DFT results

r2SCAN+rVV10 predicts that the Pt(111)/w-Al₀.₆₇Sc₀.₃₃N(0001)/Pt(111) capacitor in short circuit (8 cation planes thick, ordered alloy with zigzag chains of the rarer cation, at -2% biaxial strain, fcc Pt strained to fit the film, abrupt single-domain model, planes counted from the interface that the polarization points away from) (remark: not checked against measurements) has an out-of-plane polar cation–anion displacement δ_z in cation plane 7 of 0.58 Å and an out-of-plane polar cation–anion displacement δ_z in cation plane 8 of 0.63 Å.
r2SCAN+rVV10 gives the Al(111)/w-Al₀.₆₇Sc₀.₃₃N(0001)/Al(111) capacitor in short circuit (8 cation planes thick, ordered alloy with zigzag chains of the rarer cation, fcc Al strained to fit the film, abrupt single-domain model, with 1/3 N added for each outermost cation at its top interface, polarized away from the top interface, planes counted from the interface that the polarization points away from) (remark: not checked against measurements; an electrode reconstructed) an out-of-plane polar cation–anion displacement δ_z in cation plane 7 of 0.50 Å and an out-of-plane polar cation–anion displacement δ_z in cation plane 8 of 0.55 Å.
r2SCAN+rVV10 predicts that a wurtzite-type Ga₀.₆₇Sc₀.₃₃N(0001) capacitor with Ti-terminated TiN(111) electrodes at zero bias (8 cation planes thick, ordered alloy with zigzag chains of the rarer cation, rock-salt TiN strained to fit the film, single domain, planes counted from the interface that the polarization points away from) (remark: not checked against measurements; an interface reacted) has an out-of-plane polar cation–anion displacement δ_z in cation plane 7 of 0.56 Å and an out-of-plane polar cation–anion displacement δ_z in cation plane 8 of -1.36 Å.
r2SCAN+rVV10 gives a shorted capacitor of tetragonal (P4mm) PbTiO3 (001) between Pt(001) electrodes (17 cation planes thick, ending in TiO2, fcc Pt strained to fit the film, abrupt single-domain model, with Sn in place of all the outermost cations at its top interface, polarized toward the top interface, planes counted from the interface that the polarization points away from) (remark: not checked against measurements) an out-of-plane polar cation–anion displacement δ_z in cation plane 7 of 0.40 Å, an out-of-plane polar cation–anion displacement δ_z in cation plane 8 of 0.58 Å, an out-of-plane polar cation–anion displacement δ_z in cation plane 9 of 0.40 Å, an out-of-plane polar cation–anion displacement δ_z in cation plane 10 of 0.59 Å, an out-of-plane polar cation–anion displacement δ_z in cation plane 11 of 0.40 Å and an out-of-plane polar cation–anion displacement δ_z in cation plane 12 of 0.58 Å.
r2SCAN+rVV10 gives a wurtzite-type AlN(0001) capacitor with V-terminated VN(111) electrodes at zero bias (d = 8 cation planes, B1-phase VN strained to be commensurate with the film, one domain, abrupt junctions, P pointing toward higher plane numbers) (remark: not checked against measurements; the electrode is strained by up to 5.6%; an electrode reconstructed) an out-of-plane polar cation–anion displacement δ_z in cation plane 7 of 0.61 Å and an out-of-plane polar cation–anion displacement δ_z in cation plane 8 of 0.64 Å.